First-principles data

At the HISS level, interstitial Ga in wurtzite GaN [P63mc] (net spin 1 μB at charge +2 and 0 μB at charge +1) (remark: one vibration describes it poorly; such barriers missed their lab check, and real ones can be far lower) shows a height of the crossing point above the initial-state minimum in the configuration coordinate diagram, electron capture at q = +2 of 0.29 eV, a Marcus barrier for conduction-band electron capture by the +2 charge state of 0.07 eV, a height of the crossing point above the initial-state minimum in the configuration coordinate diagram, hole capture at q = +1 of 0.85 eV and a hole capture barrier from Marcus theory (initial charge state +1) of 0.36 eV.